DFT results

When bcc Fe in Im-3m is calculated with r²SCAN, the electronic DOS in a window of about ±0.2 eV centered on the Fermi energy is 0.737 states/eV per atom, the mean carrier speed at the Fermi energy is 4.500 10⁵ m/s, the DOS spin polarization near E_F is -66.69 %, the Hill-averaged shear modulus G_H is 69.45 GPa, the VRH Young's modulus is 184.9 GPa and the C11 is 232.6 GPa. When it is measured, the shear modulus is 82 GPa (polycrystal, electrolytic), the Young's modulus is 210 GPa (α, 293 K) and the C11 is 241 GPa (α, 298 K). When ScBN2 in P-3m1 (fixed AlBN2 cell) is calculated with r2SCAN+rVV10 (remark: doubtful), the electronic DOS in a window of about ±0.2 eV centered on the Fermi energy is 0.500 states/eV per atom. We ran PBE+SOC on Mo3W in P2/m and found that its electronic DOS in a window of about ±0.2 eV centered on the Fermi energy is 0.568 states/eV per atom and its mean carrier speed at the Fermi energy is 7.085 10⁵ m/s. We ran RPBE on BiFeSrBaO6 in F-43m (+3.6% (001) biaxial strain) (remark: not the ground state; doubtful) and found that its electronic DOS in a window of about ±0.2 eV centered on the Fermi energy is 0.066 states/eV per atom and its DOS spin polarization near E_F is 0.17 %. We ran WC on ZrHf3 in Pmm2 ((010) in-plane biaxial strain of +2.4%, no out-of-plane cell relaxation) and found that its electronic DOS in a window of about ±0.2 eV centered on the Fermi energy is 0.837 states/eV per atom and its mean carrier speed at the Fermi energy is 3.361 10⁵ m/s. We ran GGA-PBEsol on HfAgS2 in R3m and found that its electronic DOS in a window of about ±0.2 eV centered on the Fermi energy is 0.371 states/eV per atom and its mean carrier speed at the Fermi energy is 5.181 10⁵ m/s. We ran rev-vdW-DF2 on GeSn2C2 in Imm2 (remark: doubtful: the average over energy may be far from the value at the Fermi level itself, and can even change the other way) and found that its electronic DOS in a window of about ±0.2 eV centered on the Fermi energy is 0.305 states/eV per atom. We ran GGA-PBE on SnHgK2Cl6 in P4/mmm (fixed K2PbSnCl6 cell) and found that its electronic DOS in a window of about ±0.2 eV centered on the Fermi energy is 0.062 states/eV per atom. When MnP-type CrP in Pnma is calculated with GGA-PBEsol, the electronic DOS in a window of about ±0.2 eV centered on the Fermi energy is 0.817 states/eV per atom. When NbFeSn2O6 in P4/mmm is calculated with GGA-PBEsol, the electronic DOS in a window of about ±0.2 eV centered on the Fermi energy is 0.342 states/eV per atom, the DOS spin polarization near E_F is -61.38 % and the maximum local spin moment is 2.399 μ_B. We ran rev-vdW-DF2 on Hf4N3 in I4/mmm (+1% (001) biaxial strain) and found that its electronic DOS in a window of about ±0.2 eV centered on the Fermi energy is 0.464 states/eV per atom. We ran r2SCAN+rVV10 on CuCo in Pm-3m (under 10 GPa pressure) and found that its electronic DOS in a window of about ±0.2 eV centered on the Fermi energy is 0.758 states/eV per atom, its mean carrier speed at the Fermi energy is 4.062 10⁵ m/s, its DOS spin polarization near E_F is -61.98 % and its maximum local spin moment is 1.702 μ_B.